Task: estimate the r2SCAN ΔSCF on r2SCAN+rVV10 geometries result for a C atom (bonded to 3 H and N; C-N 1.45 Å; one of 7 alike) of intact adsorbed Zr(NMe2)4 on amorphous Si3N4 with 4.3 NH2 and 4.3 NH per nm² (coverage 0.86 per nm²) (remark: not checked against measurements; one small patch, and a learned potential made the glass; the surface is metastable, as it has a lower form; partly dissociated, with a bond stretched by over 18%; a bond of the surface opens).
Answer: change in C 1s binding energy from that of C bonded to 3 H and N in tetrakis(dimethylamino)zirconium vapour -0.67 eV, carbon 1s binding-energy shift due to initial-state effects, relative to C bonded to 3 H and N in an isolated TDMAZr molecule 0.22 eV and final-state (screening) part of the C 1s shift (relative to C bonded to 3 H and N in gaseous Zr(NMe2)4) -0.89 eV

Task: estimate the PBEsol ΔSCF on r2SCAN+rVV10 geometries result for a C atom (in C5H10O2; bonded to 4 C) of reacted tBuCOOH (turned into C6H13O2 (with CH3 from the slab, on Si)) on SiO2 (amorphous, Si-CH3 coverage 4.1 nm⁻²) (coverage 0.69 per nm²) (remark: not checked against measurements; one small patch, and a learned potential made the glass; other products may be lower).
Answer: core-level C 1s binding-energy shift (relative to C bonded to 4 C in gaseous tBuCOOH) -1.36 eV

Task: estimate the r2SCAN ΔSCF on r2SCAN+rVV10 geometries result for a C atom (bonded to 3 H, N and Hf) of intact adsorbed Hf(NEtMe)4 on hydroxylated monoclinic HfO2 (-111) facet with 2.3 terminal OH and 2.3 μ-OH groups per nm² (coverage 0.76 per nm²) (remark: not checked against measurements).
Answer: XPS chemical shift of C 1s referenced to C bonded to 3 H and one N in TEMAHf vapor -0.93 eV, initial-state component of the C 1s XPS chemical shift relative to carbon bonded to 3 H and N in gaseous tetrakis(ethylmethylamido)hafnium 0.32 eV and final-state contribution to the C 1s core-level shift relative to C bonded to 3 H and N in gas-phase Hf(NEtMe)4 -1.25 eV

Q: What does PBEsol ΔSCF on r2SCAN+rVV10 geometries give for a C atom (in C4H12N2Ti; bonded to 3 H and N; one of 4 alike) of the adsorbed product of the step O-H* + O-Ti(NMe2)3* → (O)2Ti(NMe2)2* + HNMe2 (earlier: Ti(NMe2)4 binds at O-H and loses NMe2 as HNMe2) on hydroxylated anatase TiO2 (001) facet with 4.7 singly coordinated OH groups per nm² (coverage 0.78 per nm²) (remark: not checked against measurements; the real surface's full reconstruction is left out; the product may have lower forms)?
A: The C 1s binding energy shift relative to C bonded to 3 H and N in gas-phase TDMAT is 0.07 eV.

Task: estimate the PBEsol ΔSCF on r2SCAN+rVV10 geometries result for a C atom (bonded to 2 O and C) of intact adsorbed acetic acid on bare Ir(111) (coverage 0.98 per nm²) (remark: not checked against measurements).
Answer: C 1s core-level shift (CLS) referenced to C with 2 O and one C as neighbors in the free AcOH molecule, with the surface's pre-adsorption work function added -1.92 eV

Q: What does RPBE ΔSCF on r2SCAN+rVV10 geometries give for a C atom (bonded to O and Co) of intact adsorbed Co(CO)3(NO) on bare RuAl(110) (coverage 1.00 per nm²) (remark: not checked against measurements; at best metastable, as a reacted form is lower)?
A: The C 1s core-electron binding energy shift (ΔCEBE) from the C with bonded neighbours O and Co in Co(CO)3(NO) vapour, once the pre-adsorption work function is added to the surface value is -3.25 eV.

Task: estimate the RPBE ΔSCF on r2SCAN+rVV10 geometries result for a C atom (bonded to 3 H and Si; one of 2 alike) of intact adsorbed SiMe2(NMe2)2 on adsorbate-free Co (0001) facet (coverage 1.19 per nm²) (remark: not checked against measurements; the hole is probably overscreened in this small cell).
Answer: C 1s XPS chemical shift vs. C bonded to 3 H and Si in BDMADMS vapor with the adsorbate-free surface's work function added -0.10 eV

Q: What does r2SCAN ΔSCF on r2SCAN+rVV10 geometries give for a C atom (bonded to 3 H and C) of intact adsorbed RuCpEt(CO)2 on Ru(0001), with a quarter layer of O in hcp hollows (2×2) (coverage 0.99 per nm²) (remark: not checked against measurements; at best metastable, as a reacted form is lower; the hole is probably overscreened in this small cell)?
A: The core-level C 1s binding-energy shift (relative to C bonded to 3 H and C in gaseous RuCpEt(CO)2, after adding the adsorbate-free surface's work function) is -0.31 eV and the final-state (screening) part of the C 1s shift (relative to C bonded to 3 H and C in gaseous RuCpEt(CO)2, after adding the adsorbate-free surface's work function) is -1.44 eV.